## B₂PN (P4/mmm, No. 123)
GFN1-xTB (tight binding) results
remark: doubtful: the cell and its end members may not have kept one structure
enthalpy of mixing ΔH_mix from the Fm3̄m end members BP and BN: 364.5 meV per atom

## CuO (P63mc), B substituting for Cu (site 3 of 3), 1 in 18
PBE results
cell parameter a: 3.139 angstrom
lattice parameter c: 15.69 angstrom
mean dopant–neighbour distance over the 4 closest atoms: 1.498 angstrom
volumetric strain based on volume per atom: -3.650 %